Calculations on an unsupported 8-cation-layer (101) slab cleaved from ferroelectric o-HfO2 (Pca21) (ε_biaxial = +1.5%, 1 OH⁻(ads) on P+ and 1 H⁺(ads) on P− per cell of area 37 Å², polar axis ∥ [001]) with r²SCAN+rVV10 (remark: the same calculation in HSE06 missed its lab check; sensitive to the arrangement of H; the k-mesh can miss a band edge) yield an ionisation energy from the bulk band edge (polarisation's positive face) of 7.60 eV and an ionization energy (IE) from the bulk VBM at the face with negative polarization charge of 5.96 eV.

Calculations on a free-standing (110) film of 6 cation layers cut from rutile (P42/mnm) TiO2 (2×1 cell, bare) with one-shot HSE06 on r²SCAN+rVV10 orbitals and geometries (remark: this method missed its lab check; the k-mesh can miss a band edge) yield a depth of the bulk valence band maximum below the average of the two surface vacuum levels of 8.14 eV.

With r²SCAN+rVV10, we obtain for an unsupported 8-cation-layer (110) slab cleaved from ferroelectric o-ZrO2 (Pca21) (polar along c, each face carrying 1 H2O per 37 Å² surface cell) (remark: the same calculation in HSE06 missed its lab check; sensitive to the arrangement of H; the k-mesh can miss a band edge) a depth of the bulk valence band maximum below the average of the two surface vacuum levels of 6.37 eV.

Calculations on a vacuum-separated Hf0.5Zr0.5O2 (101) slab containing 5 cation planes and constructed from the tetragonal structure (space group P42/nmc) (2 O replaced (2 F for each) per 45 Å² surface cell per side, layer-by-layer Hf/Zr ordering, indices of the 3.6 × 3.6 × 5.2 Å bulk cell) with r²SCAN+rVV10 (remark: the same calculation in HSE06 missed its lab check; the k-mesh can miss a band edge) yield a bulk-referenced IP of the surface with the higher vacuum energy of 9.18 eV and a bulk-referenced ionization potential on the side with the lower vacuum level of 9.15 eV.

With HSE06 on r²SCAN+rVV10 geometries, we obtain for a (0001) slab in vacuum with 6 cation layers cleaved from bulk wurtzite ZnO (space group P6_3mc) (bare, faces named by its polarization as cut) (remark: not checked against measurements; the film left that phase as it relaxed, and what it became depends on the search; the k-mesh can miss a band edge) a surface ionization energy at the positive end of the polarization of 6.11 eV, an ionization potential of the negatively polarized surface of 6.11 eV, an electron affinity of the positive polar surface of 3.18 eV, an electron affinity χ of the negatively poled surface of 3.17 eV and a calculated energy band gap (counting any surface states) of 2.9 eV.

With one-shot HSE06 on r²SCAN+rVV10 orbitals and geometries, we obtain for a free-standing (100) film of 6 cation layers cut from β (C2/m) Ga2O3 (indexed on a 12.2 × 3.0 × 5.8 Å cell, 2×1 cell, with 1 × (O replaced by 2 F) on each face per 35 Å² cell) (remark: this method missed its lab check; the k-mesh can miss a band edge) a depth of the bulk valence band maximum below the average of the two surface vacuum levels of 10.41 eV.

Calculations on a free-standing (01-11) film of 6 cation layers cut from hexagonal (P-3m1) La2O3 (bare slab, Miller indices for a 3.9 × 3.9 × 6.1 Å cell) with HSE06 on r²SCAN+rVV10 geometries (remark: this method missed its lab check; the k-mesh can miss a band edge) yield a depth of the bulk valence band maximum below the average of the two surface vacuum levels of 5.87 eV.

With one-shot HSE06 on r²SCAN+rVV10 orbitals and geometries, we obtain for a free-standing (-111) film of 6 cation layers cut from monoclinic (P21/c) ZrO2 (bare, doped with 1 Sr for Zr and 1 O vacancy per 44 Å² cell, dopants in the outermost cation layer) (remark: not checked against measurements; the k-mesh can miss a band edge) an ionization energy of the surface near the dopants of 6.35 eV, a VBM depth below the far-side vacuum level of 7.60 eV, an electron affinity of the surface near the dopants of 1.26 eV, an EA (far face) of 2.51 eV and a calculated energy band gap (counting any surface states) of 5.1 eV.

Calculations on a free-standing (110) film of 8 cation layers cut from cubic (fluorite, Fm-3m) CeO2 (in-plane lattice relaxed, with areas as cut, bare) with HSE06 on r²SCAN+rVV10 geometries (remark: this method missed its lab check; the k-mesh can miss a band edge) yield a depth of the bulk valence band maximum below the average of the two surface vacuum levels of 6.13 eV.

Calculations on a free-standing (110) film of 12 cation layers cut from zinc blende (F-43m) AlN (bare slab, Miller indices for a 4.4 × 4.4 × 4.4 Å cell) with r²SCAN+rVV10 (remark: the same calculation in HSE06 missed its lab check; the k-mesh can miss a band edge) yield a depth of the bulk valence band maximum below the average of the two surface vacuum levels of 6.44 eV.